First-principles data

Calculations on ordered Zr0.8Ti0.2Mg in P4/mmm, No. 123 ((001) biaxial strain, ε = +1%) with r2SCAN+rVV10 yield a density of states within about 0.2 eV of the Fermi level of 0.612 states/eV per atom.
Calculations on LaScPtNiZn4 in Amm2, No. 38 with SOGGA yield a density of states within about 0.2 eV of the Fermi level of 0.486 states/eV per atom.
Calculations on BaAu2AlSn in P4/nmm (at 2 GPa) with TM yield a density of states within about 0.2 eV of the Fermi level of 0.562 states/eV per atom.
Calculations on Y3Tl in Pm-3m (+1.5% biaxial strain in the (111) plane) with DFT (LDA) yield a density of states within about 0.2 eV of the Fermi level of 1.373 states/eV per atom, a mean Fermi velocity of 2.427 10⁵ m/s, an energy relative to the unstrained cell of 4.021 meV/atom and a mean in-plane stress, positive in tension of 1.591 GPa.
With r2SCAN+rVV10, we obtain for LaPtAu2 in C2/c, No. 15 (under 3 GPa) a density of states within about 0.2 eV of the Fermi level of 0.374 states/eV per atom.
Calculations on YFe2Sn2 in I4/mmm, No. 139 (fixed YPd2Sn2 cell) with DFT-r2SCAN yield a density of states within about 0.2 eV of the Fermi level of 0.715 states/eV per atom, a spin polarisation near the Fermi level of -55.57 % and a largest spin moment on one atom of 2.916 μB.
With DFT-PBEsol, we obtain for Au4Ag in I4/m, No. 87 a density of states within about 0.2 eV of the Fermi level of 0.272 states/eV per atom.
With optB88-vdW, we obtain for Ti4C5 in I4/m, No. 87 a density of states within about 0.2 eV of the Fermi level of 0.372 states/eV per atom.
With r2SCAN+SOC, we obtain for Sc2AsTe in R-3m (+2% uniaxial strain along [11-20]) a density of states within about 0.2 eV of the Fermi level of 0.483 states/eV per atom and a mean Fermi velocity of 4.523 10⁵ m/s.
With rev-vdW-DF2, we obtain for CoPS3 in C2/m (remark: doubtful: two programs disagree under rev-vdW-DF2) a density of states within about 0.2 eV of the Fermi level of 0.430 states/eV per atom.
With PBEsol+SOC, we obtain for VRe2 in Fd-3m (on the lattice of VMn2) a density of states within about 0.2 eV of the Fermi level of 1.088 states/eV per atom.
Calculations on RhZn2Ga in P21/m, No. 11 ((001) biaxial strain, ε = +1%) with DFT (LDA) yield a density of states within about 0.2 eV of the Fermi level of 0.379 states/eV per atom.